Computed values

| Crystal | Symmetry | Theory | Maximum M2 (longitudinal acoustic mode) [10⁻¹⁵ s³/kg] | Maximum Brillouin figure of merit n⁷p²/(ρv) [10⁻⁹ m² s/kg] | Orientation-averaged dn/dp [10⁻³ per GPa] | Highest photoelastic stress coefficient [per TPa] |
|---|---|---|---|---|---|---|
| cubic BiNa3Se3 | I-43m, cubic | r2SCAN+rVV10 | 75.86 | 749 | 45.63 | 37.67 |
| monoclinic PrSiS3 | P21/c, monoclinic | r2SCAN+rVV10 | 19.38 | 878 | 17.79 | 9.40 |
| orthorhombic ordered RbBr0.5Cl2.5 | Pmn21, orthorhombic | r2SCAN+rVV10 | 104.25 | 1585.5 | 48.44 | 94.8 |
| orthorhombic In5S5Br | Pmn21, orthorhombic | r2SCAN+rVV10 | 157.96 | 3070 | 44.31 | 13.64 |
| hexagonal Al8BeZn3O16 | P63mc, hexagonal | r2SCAN meta-GGA | 0.36 | 2.6 | -1.10 | 1.90 |
| ZnTe | P6422 | r2SCAN+rVV10 | 9.73 | 247 | -5.91 | 17.25 |
| NdOBr | P4/nmm | r2SCAN+rVV10 | 72.10 | 270 | 27.42 | 23.88 |
| cubic AcKTe2 | Fd-3m, cubic | r2SCAN+rVV10 | 24.32 | 498 | 26.07 | 16.74 |
| orthorhombic SnO2 | Pbcn, orthorhombic | r2SCAN meta-GGA | 3.90 | 165.7 | -4.89 | 5.62 |
| monoclinic Sr2Ba2AsPH2 | P21, monoclinic | r2SCAN+rVV10 | 35.15 | 902 | 26.44 | 20.71 |
| monoclinic Sr2PH | P21/c, monoclinic | r2SCAN+rVV10 | 10.86 | 464 | 14.42 | 8.47 |
| rhombohedral MoTe3O9 | R-3, rhombohedral | r2SCAN+rVV10 | 108.00 | 1280.5 | 35.31 | 17.63 |